First-principles data

At the HSE level, the neutral point defect La_Ag in SrLa₂Ag₂Al₇ [No. 12] (36 atoms/cell) shows a density of states within about 0.4 eV of the Fermi level of 0.356 states/eV per atom.
According to r²SCAN, the neutral point defect Vac_Hf in cubic Laves phase HfCr₂ (in the hafnium-rich limit, using a cell of 24 atoms) has a formation energy of 5.82 eV.
According to HSEsol, the AuGa (10-10) surface [No. 194] (10.0 Å slab) (remark: doubtful: it includes the strain energy of another functional's geometry) has a surface energy of 0.89 J/m2.
At the HISS level, the Mn₂AuN (11-20) surface [No. 166] (5.7 Å slab) shows a calculated band gap of 0.00 eV.
At the r2SCAN+SOC level, the CaAu₂GaAl (100) surface [No. 119] (4.1 Å slab) (remark: doubtful: it includes the strain energy of another functional's geometry) shows a surface energy of 1.10 J/m2.
According to r2SCAN+rVV10, Cs₂Ag₂CrTe₄ [No. 12] has a volume of 31.9 Å³/atom.
At the TM level, CsKCuBrCl₆ [No. 119] shows a volume of 28.4 Å³/atom.
At the GGA-PBEsol level, the CuZnAs (110) surface [No. 216] (6.1 Å slab) shows a work function of 4.79 eV.
According to r²SCAN, the point defect C_Sn in Si₄Ge₃Sn [No. 5] (substituted fraction x = 1/6) has a lattice constant a of 7.914 Å, a lattice constant b of 11.19 Å, a lattice constant c of 3.951 Å, a mean distance from the doped site to its 4 nearest neighbours of 2.017 Å and a change in volume per atom of -3.916 %.
According to r2SCAN+D3(BJ), the point defect Au_Zn in Mg₂SnZnO₄ [No. 25] (substituted fraction x = 1/4) has a substitution energy of 1.72 eV.
At the r²SCAN level, the point defect Nb_W in alpha-WC (substituted fraction x = 1/18) shows a substitution energy of 0.00 eV.
At the r²SCAN level, Mn substituting for W in WMo3 [P2/m] (1 in 8) shows a lattice constant a of 2.730 Å, a lattice constant b of 4.454 Å, a lattice constant c of 5.226 Å, a mean distance from the doped site to its 8 nearest neighbours of 2.746 Å and a change in volume per atom of -0.392 %.
At the r²SCAN level, RhCu [No. 141] shows a lattice constant a of 3.704 Å and a lattice constant c of 7.426 Å.
According to HSE, the neutral point defect Vac_Sr in SrNi₂Ge [No. 194] (32 atoms/cell) has a density of states within about 0.4 eV of the Fermi level of 0.424 states/eV per atom.
According to HSEsol, the MgNiSi (110) surface [No. 62] (10.1 Å slab) has a work function of 4.32 eV.
According to BEEF-vdW, the neutral point defect Vac_Ca in CaLaNi₄In₂ [No. 25] (32 atoms/cell) has a density of states within about 0.4 eV of the Fermi level of 0.801 states/eV per atom.